Simulation summary

A (110)-oriented surface of anatase (titanium(IV) oxide) (6.7 Å slab) was studied in HSE, where its E_vac − E_CBM equals 3.79 eV. In the lab, TiO2 (anatase, I41/amd) shows an electron affinity of 3.9 eV.

Within GGA-PBEsol, a (11-20)-oriented surface of HgCaO2 (P63/mmc, hexagonal) (8.9 Å slab) is found to have an E_vac − E_CBM of 2.51 eV.